Calculated properties

Compound  System  Functional  Remark  ²⁹Si A-tensor principal component of least magnitude [MHz]  Middle principal silicon-29 HFC value by magnitude [MHz]  Largest-magnitude principal component of A(²⁹Si) [MHz]
c-Si  complex formed by B on a lattice site and a Fe interstitial, charge +1, spin 2, about Cs symmetry, nucleus: Si with 1 B at 2.14 Å, 3 Si at 2.37 to 2.45 Å and 1 Fe at 2.64 Å, 2.64 Å from the atom with the most spin  HSE06  the isotropic part lacks core polarization  -3.99  -4.44  -6.63